Computed values

formula; space group; system; method; remark; total magnetic moment per cell [μ_B]; maximum local spin moment [μ_B]
Mg₂SnGeO₆; R3; Al_Sn, site fraction 1/4; PBE; -; 1; 0.116
O3-type sodium chromium disulfide; R-3m; P_S, 7.14% P-doped; r2SCAN; -; 20; 3.071
Ga₂PAs; R3m; neutral Asᵢ, 32 atoms per supercell; PBEsol+D3(BJ); doubtful; 0.109; 0.048
Cu₂InGaO₄; P-6m2; neutral Oᵢ, 48 atoms per supercell; r2SCAN+rVV10; -; 2; 0.453
Ge₂SiN₄; Cc; Ga_Ge (site 1 of 2), site fraction 1/8; PBEsol; -; 0.999; 0.090
α-vanadium pentoxide; Pmmn; neutral Vac_O (2-fold site), 28 atoms per supercell; PBEsol; doubtful: the moment doesn't fit the electron count, so bands are partly filled on this k-mesh; 1.875; 0.344
Ta₃NbO₁₀; Pmm2; Re_Ta (7-fold site), site fraction 1/6; HSEsol; doubtful: the moment doesn't fit the electron count, so bands are partly filled on this k-mesh; 1; 0.825
Si₂GeO₆; C2; N_O (site 1 of 3), 4.17% N-doped; r2SCAN; -; 1; 0.577
carbon; I4₁/amd; neutral V_C, -1% biaxial strain in the (001) plane, 32-atom supercell; r2SCAN; -; 2; 0.288
InGaSeTe; R3m; neutral Te_In, +1% biaxial strain in the (0001) plane of the ordered structure, 28-atom supercell; PBE+D3(BJ); doubtful; 0.243; 0.039
MgB₂TiO₆; R-3; In_Mg, site fraction 1/4; AM05; -; 1; 0.268
silver bifluoride; R-3m; neutral V_F, 52 atoms per supercell; PBE; -; 1; 0.066
HfZrN2F2; P-4m2; neutral Hf vacancy, 24-atom cell; PBEsol; -; 2; 0.310
Si5GeN8; Pm; C substituting for N (site 8 of 8), 12.5% C; r2SCAN; -; 1; 0.384
InAl2N3; P3m1; Pb substituting for Al (site 2 of 4), 25% Pb; PBEsol; doubtful: the moment doesn't fit the electron count, so bands are partly filled on this k-mesh; 0.654; 0.210
MgCdZn₂S₄; Amm2; Bi_Mg, site fraction 1/4; mBJ; -; 1; 0.366
In₄As₃Sb; R3m; Cd_In (site 1 of 4), 6.25% Cd-doped; PBEsol; doubtful: the moment doesn't fit the electron count, so bands are partly filled on this k-mesh; 0.630; 0.066
Rb₃TaO₈; I-42m; F_O (site 1 of 2), site fraction 1/16; revTPSS; -; 1; 0.261
Sc3BiO6; R3; neutral Sc vacancy (site 2 of 3), 40-atom cell; PW91; -; 0.994; 0.167
Ge₃Si₇; Cm; Mg_Si (site 2 of 7), site fraction 1/21; HSEsol; doubtful; 0.500; 0.062
HZO; P2₁/m; neutral Liᵢ, 24 atoms per supercell; PBE; -; 1; 0.259
CaFCl; P63/mmc; La substituting for Ca, 1 in 8; r2SCAN+D3(BJ)-ATM; -; 0.926; 0.274
β-silicon nitride; -; Sb_Si, site fraction 1/12; PBEsol; doubtful; 0.333; 0.069
Sn₂SiGeO₈; Immm; P_O (next to 1 Ge, 1 Si and 1 Sn), site fraction 1/16; r2SCAN; -; 1; 0.427
Li₂TaNbO₆; R3; neutral V_Ta, 40 atoms per supercell; PBEsol; -; 5; 0.820
γ-yttrium disilicate; -; Zr_Y, 12.5% Zr-doped; PBEsol; -; 0.999; 0.622
SrF2; I4/mmm; La substituting for Sr, under -2.25% of biaxial strain in the (001) plane, 1 in 8; r2SCAN; -; 0.969; 0.294
4H-silicon carbide; P6₃mc; neutral Cᵢ, 32 atoms per supercell; LAK; doubtful: the moment doesn't fit the electron count, so bands are partly filled on this k-mesh; 1.062; 0.291
chalcopyrite lithium thioindate; I-42d; Sb_S, 25% Sb-doped; r2SCAN; -; 1; 0.340
Ga₂AlP₃; P3m1; neutral V_P (next to 3 Al and 1 Ga), 24 atoms per supercell; PBEsol+D3; doubtful: the moment doesn't fit the electron count, so bands are partly filled on this k-mesh; 0.776; 0.043
GaAl₃N₄; Pm; O_N (site 2 of 4), site fraction 1/16; r2SCAN; -; 1; 0.128
α-germanium nitride; -; neutral V_N (site 3 of 4), 28 atoms per supercell; PBEsol; doubtful; 0.333; 0.030